Simulation summary

With DFT-r2SCAN, we obtain for an O atom (bonded to 2 In and 1 Ga; 3.12 Å from the defect) at an O vacancy with one H 2.6 Å away (charge -1; as H on metal; the missing O was bonded to 3 In and 1 Zn; the metals nearest to the vacant site are In at 1.8 Å, Zn at 2.3 Å, In at 2.3 Å, In at 2.6 Å and Zn at 2.8 Å) in amorphous In-Ga-Zn oxide (In:Ga:Zn = 2:1:3) (remark: not checked against measurements; a learned potential made the glass; it may ionize in a larger cell; metals trap two of the electrons, and in HSE06 such forms are almost never as stable as charge +1; without the cell's charged background, about 0.2 eV higher per unit of positive charge; with the core hole its sign may differ) an initial-state O 1s core-level binding energy shift relative to the O average in the defect-free film of -0.20 eV and a change in the atom's initial-state O 1s binding energy on introducing the defect of -0.25 eV.
With DFT-r2SCAN, we obtain for an O atom (bonded to 2 Ga and 1 Zn; 3.07 Å from the defect) (the higher in shift of 2 such) at an O vacancy (charge +2; the missing O was bonded to 2 Ga and 1 Zn; nearest metals Ga at 2.3 Å, Zn at 2.3 Å, Ga at 2.4 Å, Ga at 3.1 Å and Ga at 3.4 Å) in amorphous oxide of Ga and Zn in the atomic ratio 2:1 (remark: not checked against measurements; a learned potential made the glass; without the cell's charged background, about 0.2 eV higher per unit of positive charge; with the core hole its sign may differ) an initial-state O 1s core-level binding energy shift relative to the O average in the defect-free film of 0.58 eV and a change in the atom's initial-state O 1s binding energy on introducing the defect of 0.33 eV.
With DFT-r2SCAN, we obtain for an O atom (bonded to 1 In, 2 Ga and 1 Zn; 3.38 Å from the defect) at interstitial H (charge -1; as a hydroxyl; nearest metals Ga at 2.4 Å, In at 2.4 Å, Ga at 2.5 Å, Zn at 2.6 Å and Ga at 2.7 Å) in amorphous In-Ga-Zn-O (In:Ga:Zn = 1:4:1) (remark: not checked against measurements; a learned potential made the glass; metals trap two of the electrons, and in HSE06 such forms are almost never as stable as charge +1; without the cell's charged background, about 0.2 eV higher per unit of positive charge; with the core hole its sign may differ) an initial-state O 1s core-level binding energy shift relative to the O average in the defect-free film of 0.40 eV and a change in the atom's initial-state O 1s binding energy on introducing the defect of 0.06 eV.
With DFT-r2SCAN, we obtain for an O atom (bonded to 3 In and 1 Ga; 3.27 Å from the defect) at an O vacancy holding one H (charge -1; as H on metal; the missing O was bonded to 4 In; nearest metals In at 1.7 Å, In at 2.3 Å, In at 2.4 Å, In at 2.7 Å and In at 3.2 Å) in amorphous In-Ga oxide (In:Ga = 3:1) (remark: not checked against measurements; a learned potential made the glass; it may ionize in a larger cell; metals trap two of the electrons, and in HSE06 such forms are almost never as stable as charge +1; without the cell's charged background, about 0.2 eV higher per unit of positive charge; with the core hole its sign may differ) an initial-state O 1s core-level binding energy shift relative to the O average in the defect-free film of -0.26 eV and a change in the atom's initial-state O 1s binding energy on introducing the defect of -0.04 eV.